Calculated properties

At the r2SCAN+rVV10 level, monoclinic IrNi<sub>3</sub>Te<sub>8</sub> [#12] shows a bulk modulus B<sub>0</sub> of 53 GPa.
According to DFT (r2SCAN), ZrInSn [Cmcm] has a bulk modulus B<sub>0</sub> of 90 GPa.
According to DFT (r2SCAN), orthorhombic TiLa<sub>2</sub>N<sub>3</sub> [#63] has a bulk modulus B<sub>0</sub> of 141 GPa.
At the DFT (r2SCAN) level, trigonal Ag<sub>2</sub>SrS<sub>2</sub> [#164] shows a bulk modulus B<sub>0</sub> of 61 GPa.